Simulation summary

With ωB97X-D3(BJ), we obtain for gaseous GeMe(NH2)3 (name: triamino(methyl)germane) a d(Ge–C) of 1.942 Å, a minimum Ge–N distance between central atom and ligand of 1.829 Å, a longest Ge–N distance from the central atom to a ligand of 1.839 Å, a smallest angle subtended at germanium by its carbon and nitrogen neighbours of 107 °, a largest carbon–germanium–nitrogen bond angle of 119 ° and a smallest N–Ge–N valence angle of 102 °.
With r2SCAN, we obtain for hydrogen interstitial (H_i) in a-In-Sn-Zn-O with In:Sn:Zn = 3:1:2 (charge +1, as a hydroxyl whose O is bonded to Zn at 2.10 Å, In at 2.23 Å, Sn at 2.28 Å, with the next O 2.22 Å from H) (remark: a learned potential made the glass; this method's wavenumbers just missed their lab check) a harmonic vibrational frequency of the O-H stretch of 3538 cm-1, an interatomic distance of the O–H bond of 0.978 Å and a Bader charge on H of 0.61 e.
With a mean-field microkinetic model on r2SCAN+rVV10//rev-vdW-DF2 (worse than guessing on published processes), we obtain for thermal ALD of Ru on Ru(0001) from Ru(EtCp)(dmpd), then O2 (doses: 10 Pa for 2 s then 100 Pa for 10 s, with 5 s purges, dmpd: 2,4-dimethylpentadienyl) (remark: this model missed its lab check; the model has no sink for the precursor's carbon, so any that stays limits growth; no growth of Ru, with solid C favoured; that may be false, as this functional puts deposition too far uphill) a net Ru atom uptake per ALD cycle at 100 °C of 0.00 atoms/nm².
With CCSD(T)//PBE0-D3(BJ), we obtain for the gas-phase reaction WHF5 → WF5 + H (remark: not checked against measurements) a bond dissociation enthalpy (BDE) at 298 K of 202.2 kJ/mol.
With rev-vdW-DF2, we obtain for the reaction Ni(dmap)2* + H* → Ni(dmap)* + Hdmap* on Al/Ni-terminated NiAl(110) (Hdmap: 1-dimethylamino-2-propanol, dmap: 1-dimethylamino-2-propoxide) (remark: this method puts whole depositions too far uphill) a reaction energy for separately adsorbed reactants and products of -0.63 eV.
Calculations on CH2 adsorbed on Ir(111) precovered with 5.8 I per nm² (1.03 nm² cell) with rev-vdW-DF2 (remark: an adsorbed state may be short-lived) yield a shortest adsorbate-to-substrate C–Ir bond distance of 2.06 Å and a C-H bond length of the adsorbed species of 1.10 Å.
With PBEsol ΔSCF on r2SCAN+rVV10 geometries, we obtain for a C atom (bonded to 3 H and C; 1.8 Å below the adsorbate-free surface's top heavy atom) of intact adsorbed Hf(MeCp)2Me(OMe) on dehydrated amorphous SiO2 surface exposing strained silicon atoms and bearing 1.4 free OH groups per square nanometer (coverage 0.69 per nm²) (remark: its lab check passed, but had no case like this; one small patch, and a learned potential made the glass; the surface is metastable, as it has a lower form) a C 1s core-electron binding energy (CEBE) from the adsorbate-free substrate's vacuum level on a scale anchored to one measured line of 289.76 eV.
Calculations on V_O near the a-HfO2/a-InGa3Zn2O8 interface (6.3 Å into the amorphous InGa3Zn2O8 from interface 1, at a site bonded to 2 Ga + 1 In, Fermi level at the VBM of amorphous InGa3Zn2O8, against O2 molecules) with HISS (remark: one site in one model; not checked against measurements) yield a formation energy of the defect with charge q = +1 of 2.11 eV and a formation energy of the defect with charge q = 0 of 3.80 eV.
Calculations on a Zn atom (bonded to 4 O; to 5 O without the defect; 3.34 Å from the defect) at an O vacancy holding two H (charge 0; as two H on metals; the missing O was bonded to 2 In, 1 Ga and 1 Zn; nearest metals In at 2.1 Å, In at 2.1 Å, Ga at 2.3 Å, Zn at 2.8 Å and Ga at 3.3 Å) in amorphous In-Ga-Zn oxide (In:Ga:Zn = 3:1:2) with HSE06 on r2SCAN geometries (remark: such values missed their lab check; a learned potential made the glass; includes a lasting rearrangement of the glass) yield an electric quadrupole interaction constant C_Q(⁶⁷Zn) of -27.2 MHz.
With DD-PBE0 on r2SCAN geometries, we obtain for an Mo atom dissolved interstitially in amorphous Zr2Al2O7 (charge +1, Fermi level at mid-gap, mean over cells' lowest sites) (remark: not checked against measurements; a learned potential made the glass) an E_sol (ref. free Mo atom) of -2.90 eV.
Calculations on the gas-phase reaction GaH2(CF3) → GaH(CF3) + H with PBE0-D3(BJ) (remark: not checked against measurements) yield a bond dissociation enthalpy (BDE) at 298 K of 323.1 kJ/mol and a ΔS_rxn at 298 K and 1 bar of 115 J/(mol K).
Calculations on the reaction SiH3OC(CH3)(CHC(CH3)(O))* → acac* + SiH3* on Mo(110) (acac: acetylacetonate) with harmonic transition-state theory on optB88-vdW//rev-vdW-DF2 (remark: the same calculation in rev-vdW-DF2 missed its lab check on barriers; a lower, chelated state may have been missed; it probably has a faster way to split) yield a log10 k_f(200 °C) in s⁻¹ of 10.4, a log10 k_f(300 °C) in s⁻¹ of 10.8 and a log10 k_f(400 °C) in s⁻¹ of 11.1.
Calculations on the reaction N-H* + Ru(tmm)(CO)3 → N-Ru(CO)3(tmm·H)* (Ru(tmm)(CO)3 = tricarbonyl(trimethylenemethane)ruthenium) at a full inhibitor layer of CF3COOH (bound by CF3COOH + NH2* → C2O2F3* + NH3; 3.4 per nm²) on amorphous Si3N4 film surface with NH2 and NH site densities of 4.3 and 4.3 nm⁻², respectively (1.16 nm² cell, gas at 10 Pa) with transition-state theory on ωB97M-V//r2SCAN+rVV10 (remark: not checked against measurements; from a constrained structure, not a true saddle; its edge-sharing tetrahedra may be unusually reactive; one patch of a glass that a learned potential made; the slab has a lower form; the true top may be higher; with estimated vibrations) yield a log10 k_fwd (k_fwd in s⁻¹, adsorbed reactant) at 250 °C of -8.8.
Calculations on an O atom (neighbours Zn at 1.99 Å (which has 3 O), Zn at 2.00 Å (4 O), Zn at 2.01 Å (5 O), In at 2.27 Å (5 O); 2.97 Å from the defect) at an O vacancy holding one H (charge -1; as H on metal; the missing O was bonded to 1 In, 1 Ga and 1 Zn; nearest metals Ga at 1.9 Å, Zn at 1.9 Å, In at 2.2 Å, In at 3.5 Å and Ga at 3.5 Å) in amorphous In-Ga-Zn oxide (In:Ga:Zn = 2:1:2) with HSE06 ΔSCF on r2SCAN geometries (remark: not checked against measurements; a learned potential made the glass; it may ionize in a larger cell; metals trap two of the electrons, and in HSE06 such forms are almost never as stable as charge +1; without the cell's charged background, about 0.2 eV higher per unit of positive charge) yield an O 1s binding energy relative to the average for oxygen in the defect-free film of -0.16 eV.
With RPBE on r2SCAN geometries, we obtain for Zn migration by the vacancy mechanism in TiN (Fm-3m) (on N's site, paired with a vacancy of N, rich limits set by the pure elements or spontaneous vacancies, ignoring other compounds) (remark: the same calculation in r2SCAN missed its lab check; diffusion in real samples may be far faster) a diffusion activation energy at the equilibrium vacancy concentration under Ti-rich conditions of 2.47 eV and a diffusion activation energy at the equilibrium vacancy concentration under N-rich conditions of 4.24 eV.
Calculations on an I substitutional on Se in As1 Ge1 Se1 (Pnna) with r2SCAN+rVV10 yield a nearest-neighbor I-Ge distance (charge state +1) of 2.63 Å, an off-centre displacement of the I atom at charge +1 of 0.14 Å, a nearest-neighbor I-Ge distance (charge state -1) of 2.55 Å and an off-centre displacement of the I atom at charge -1 of 0.21 Å.
With r2SCAN, we obtain for N migration by the interstitial mechanism in TiAl (P4/mmm) (remark: not checked against measurements; run without spin, though r2SCAN would give the crystal moments; reaching this path from the most stable site may cost more) a migration barrier for 3D diffusion without ZPE correction of 2.45 eV and a zero-point-corrected energy barrier to three-dimensional migration of 2.43 eV.
With ωB97M(2)//PBE0-D3(BJ), we obtain for the gas-phase reaction GaH2(OEt) → GaH(OEt) + H (remark: not checked against measurements) a bond dissociation enthalpy (BDE) at 298 K of 334.0 kJ/mol.
With HSE06 on r2SCAN+rVV10 geometries, we obtain for HfO2, polar orthorhombic phase (Pca21) (clamped to the polar phase's (111) plane at 0% biaxial strain, in its own lowest orientation) (remark: not checked against measurements) a shift of the highest occupied level from its position in the polar Pca2_1 film, using anion alignment of 0.00 eV and an anion-aligned conduction band edge, with the polar Pca21 film's conduction band edge as zero of 0.00 eV.
Calculations on a C atom (in C3H9Si; bonded to 3 H and Si; one of 3 alike) of the adsorbed product of the step SiMe3(NMe2) → SiMe3* + NMe2* on bare anatase TiO2(101) (coverage 0.86 per nm²) with r2SCAN ΔSCF on r2SCAN+rVV10 geometries (remark: not checked against measurements; the product may have lower forms) yield a XPS chemical shift of C 1s with respect to C bonded to 3 H and one Si in gaseous (dimethylamino)trimethylsilane of -0.14 eV, an initial-state C 1s CLS (ref.: C bonded to 3 H and Si in gas-phase DMATMS) of 1.10 eV and a C 1s final-state shift relative to C bonded to 3 H and Si in gas-phase DMATMS of -1.24 eV.
Calculations on gaseous NbH3⁻ (quartet, anion of: niobium trihydride) with ωB97X-D3(BJ) yield a mode 1 harmonic frequency (6 modes sorted low to high) of 376 cm-1, a mode 2 harmonic frequency (6 modes sorted low to high) of 507 cm-1, a mode 3 harmonic frequency (6 modes sorted low to high) of 508 cm-1, a mode 4 harmonic frequency (6 modes sorted low to high) of 1438 cm-1, a mode 5 harmonic frequency (6 modes sorted low to high) of 1438 cm-1 and a mode 6 harmonic frequency (6 modes sorted low to high) of 1497 cm-1.
With RPBE//rev-vdW-DF2, we obtain for H2 adsorbed on the Al/Ir termination of IrAl(110) (remark: the same calculation in rev-vdW-DF2 missed its lab check) an adsorption energy E_ads (negative = bound) of 0.01 eV.
With r2SCAN+rVV10, we obtain for the reaction SiH2Cl* + H* → SiH2* + HCl(g) (elimination from an adsorbed fragment; the group's Cl leaves with the other site's H) at two neighbouring atoms of a step's edge (Si-SiH2Cl and Si-H) on otherwise H-passivated Si(001)-2×1 surface with non-rebonded SB steps (4.73 nm² cell) (remark: not checked against measurements; a lower path may exist) an activation energy of 2.94 eV.
With ωB97X-D3(BJ), we obtain for gaseous GeF4(PH3)⁺ (doublet, in loosely held pieces, cation of: tetrafluoro(phosphine)germanium) a minimum internuclear distance r_min(Ge–F) of 1.684 Å and a d(Ge–P) of 4.268 Å.